Computed values

[DFT-PBE] rock-salt HfN (space group Fm-3m), neutral C interstitial, 32-atom cell, Hf-rich (remark: doubtful): formation enthalpy = 4.17 eV
[DFT (LDA)] orthorhombic molybdenum nickel boride: DOS within ~0.2 eV of EF = 0.365 states/eV per atom
[DFT-PBEsol] orthorhombic ZnScGaO4 (space group No. 74): hole effective mass (harmonic mean over directions) = 1.317 m₀
[DFT-PBEsol] rhombohedral Ta2CS (space group No. 166), (11-20) facet, 11.3 Å thick film: work function Φ = 4.03 eV
[DFT-PBE] SnIrO4 (space group I41md), (110) surface, 6.9 Å film (remark: doubtful: it includes the strain energy of another functional's geometry): surface formation energy = 1.29 J/m²
[DFT (LDA)] rhombohedral HfZrCO (space group No. 160), neutral C-site vacancy (V_C), 28-atom simulation cell, with respect to the elemental phases (remark: doubtful: it includes the strain energy of another functional's geometry): formation enthalpy = 3.07 eV
[HSE03] orthorhombic In2GaSb3 (space group No. 44), (010) facet, 13.5 Å thick film: CBM depth below vacuum = 3.95 eV
[PBE+D3(BJ)] monoclinic NbWS4 (space group No. 8), 2D form, number of layers: 2: work function Φ = 5.92 eV